Computed values

Crystal, Symmetry, Case, Functional, Remark, Total magnetic moment per atom [Bohr magnetons per atom]
ε-tricobalt nitride, -, biaxially strained by -1.6% in the (10-10) plane, HSE06, -, 1.00
orthorhombic Cu1 Mn5, "Cmmm, no. 65", -, r²SCAN, -, 0.00
orthorhombic In1 Ni2 Sm2, "Cmmm, no. 65", -, GGA-PBEsol, -, 2.29
tetragonal Au2 Ce1 Ga2, "I4/mmm, no. 139", -, LDA, doubtful, 0.14
tetragonal Co1 Ni2 Ti1, "P4/mmm, no. 123", biaxially strained by +2% in the (001) plane, mBEEF, -, 0.21
tetragonal cesium tetrafluoromanganate(II) (Cs2MnF4), "I4/mmm, no. 139", -, r²SCAN+rVV10, not the ground state, 0.71
Ba3RuFe2Se9, P-3m1, -, LDA, -, 0.60
CrCo2PdN, P4/mmm, -, LDA, -, 0.51
ZnCoSe2, P-4m2, -, r²SCAN+rVV10, -, 0.00
orthorhombic B2 Fe5, "Cmmm, no. 65", -, r²SCAN, -, 1.75
tetragonal Co1 Ga1 Ge1, "P4/nmm, no. 129", -, LDA, doubtful: the smearing may have much effect on the result, 0.00
rhombohedral F6 Fe1 Rb1, "R-3, no. 148", -, RS-DDH, -, 0.38
Sr2VInAl2S8, P-42m, -, r²SCAN+rVV10, -, 0.14
monoclinic C14H24N2NiO15P4, "C2/c, no. 15", under 2 GPa, DD-r²SCANH, -, 0.03
CrTiN2, Cm, -, GGA-PBEsol, -, 0.00
trigonal C8 Si5 Ti3, "P3m1, no. 156", -, rev-vdW-DF2, -, 0.03